Simulation summary

Within PET-OMat-S (machine-learned potential), TiNbNi2Zn2 in P-3m1 (-1% uniaxial strain along [1-100]) is found to have an energy relative to the unstrained cell of 0.850 meV/atom and a uniaxial stress, positive in tension of -2.010 GPa.

Co3 Cu1 Nb1 Ta1 in R3m, rhombohedral (-1.5% biaxial strain in the (0001) plane) was studied in HSE06 (remark: without LO-TO splitting), where its top optical phonon equals 419 cm⁻¹.